First-principles data

Task: estimate the r2SCAN result for As$_2$La$_3$N$_4$Ta$_2$ [I4/mmm, No. 139].
Answer: bare plasma frequency ω$_{pl}$ 2.23 eV, root mean square (RMS) electron velocity on the Fermi surface 5.16 ×10⁵ m/s, interconnect figure of merit ρλ 51.7 ×10⁻¹⁶ Ω m², lowest Drude plasma frequency 0.30 eV, max. plasma freq. 2.72 eV and resistivity–mean free path product along the best axis 34.7 ×10⁻¹⁶ Ω m²

Q: What does r2SCAN give for LaPtGa2Si [I4mm]?
A: The bare plasma frequency ω$_{pl}$ is 4.22 eV, the root mean square (RMS) electron velocity on the Fermi surface is 6.96 ×10⁵ m/s, the interconnect figure of merit ρλ is 19.9 ×10⁻¹⁶ Ω m², the lowest Drude plasma frequency is 4.11 eV, the max. plasma freq. is 4.45 eV and the resistivity–mean free path product along the best axis is 17.9 ×10⁻¹⁶ Ω m².

Q: What does r2SCAN give for CuGaNiPd [F$\bar{4}$3m, No. 216]?
A: The bare plasma frequency ω$_{pl}$ is 6.55 eV, the root mean square (RMS) electron velocity on the Fermi surface is 6.37 ×10⁵ m/s and the interconnect figure of merit ρλ is 7.74 ×10⁻¹⁶ Ω m².

Task: estimate the r2SCAN result for Au$_6$BaIn$_4$ [P$\bar{6}$, No. 174].
Answer: bare plasma frequency ω$_{pl}$ 4.74 eV, root mean square (RMS) electron velocity on the Fermi surface 6.56 ×10⁵ m/s, interconnect figure of merit ρλ 15.8 ×10⁻¹⁶ Ω m², lowest Drude plasma frequency 4.43 eV, max. plasma freq. 5.30 eV and resistivity–mean free path product along the best axis 13.4 ×10⁻¹⁶ Ω m²